Calculated properties

Within HSE06 hybrid DFT, a Si dangling bond (backed by two Si and one O) with added O near the interface of HfSiO4 on Si(001) (at a depth of 0.6 Å in Si, measured from interface 2 between its lower (001) face and HfSiO4) (remark: one site in one model; a nearby site is lower; a lower state of another sort isn't counted; the site was built around H, so may be tight; a lower structure may be missing; the passivant also bonds to other atoms; includes a wider rearrangement of the stack; not checked against measurements) is found to have an E_bind of O (isolated-atom reference, positive = stable against loss of the atom), same charge -1 with and without the atom of 8.21 eV.

a regular Ge-Ge bond with an added O atom near the GeO2/Ge(001) interface (in the germanium, 1.1 Å away from interface 1) was studied in HSE06 hybrid DFT (remark: one site in one model; not checked against measurements), where its E_bind of O (isolated-atom reference, positive = stable against loss of the atom), same charge 0 with and without the atom equals 5.01 eV, its E_bind (isolated O atom reference, EF = E_VBM(Ge), > 0 if bound) equals 5.01 eV, its O detachment energy to a free atom (electron chemical potential at Ge midgap, positive if bound) equals 5.01 eV and its energy gained on binding a free oxygen atom when the Fermi level lies at the conduction band minimum of germanium equals 5.01 eV.

a V_N–O complex near the Si3N4/polar Al0.25Ga0.75N interface (1.2 Å deep in a-Si3N4 beyond interface no. 1 (metal-polar Al0.25Ga0.75N(0001))) was studied in HSE06 hybrid DFT (remark: one site in one model; not checked against measurements), where its E_bind of O (isolated-atom reference, positive = stable against loss of the atom), same charge +1 with and without the atom equals 8.70 eV, its O BE w.r.t. isolated atom (Fermi level at Al0.25Ga0.75N VB maximum, positive = bound) equals 6.63 eV, its energy released on binding a free O atom with the Fermi level in the middle of the Al0.25Ga0.75N band gap equals 8.70 eV and its E_bind(O) (isolated-atom reference, exothermic positive, EF = E_CBM of Al0.25Ga0.75N) equals 7.33 eV.